formula & space group & functional & Hill shear modulus [GPa] & polycrystalline Young's modulus (Hill) [GPa] & VRH Poisson's ratio & polycrystalline P-wave velocity [km/s] & transverse sound velocity v$_{t}$ of the polycrystalline aggregate [km/s] & Debye temperature from elastic constants [K] \\
\hline
SrCa$_{5}$Te$_{6}$ & C2/m & MACE-MPA-0 (machine-learned potential) & 23.43 & 57.12 & 0.219 & 3.876 & 2.325 & 237.2 \\